{"formula": "Bi2CaO4", "sg": "No. 2", "case": "gap: own, wavelength: 193, period: 100, width: 30, height: 150", "xc": "Meep, on r²SCAN", "wire-grid PER at 193 nm [dB]": 31.9, "transmittance of the wire-grid polariser at a wavelength of 193 nm [%]": 28}
{"formula": "Sc12Ni6Ge", "sg": "Im-3", "xc": "Meep, on r²SCAN", "wire-grid PER at 193 nm [dB]": 9.7, "transmittance of the wire-grid polariser at a wavelength of 193 nm [%]": 24}